First-principles data

Task: estimate the LAK on r²SCAN geometries result for an O atom (bonded to 1 Ga and 2 Zn; 3.24 Å from the defect) at an O vacancy (charge +2; the missing O was bonded to 1 In, 1 Ga and 1 Zn; nearest metals In at 2.4 Å, Zn at 2.5 Å, Ga at 3.0 Å, Ga at 3.4 Å and Zn at 3.8 Å) in a-InGaZnO$_4$ (low density, 4.75 g/cc) (remark: such values missed their lab check; a learned potential made the glass; includes a lasting rearrangement of the glass).
Answer: quadrupole coupling C_Q of ¹⁷O 4.61 MHz